First-principles data

compound, symmetry, system, theory, remark, log10 of the vacancies per host atom needed to trap half of the N (100 °C), log10 of the vacancies per host atom needed to trap half of the N (400 °C), log10 of the vacancies per host atom needed to trap half of the N (800 °C)
tetragonal NbAl₃, I4/mmm, N at a vacancy trap on the Nb sublattice, PBEsol on rescaled r²SCAN geometries, not checked against measurements, -17.0, -9.7, -6.4